Calculated properties

According to PBE+D3(BJ), trigonal Ga4Se3S in P3m1, trigonal (-2.4% biaxial strain in the (0001) plane) has a lattice constant a of 3.639 Å and a lattice constant c of 15.95 Å.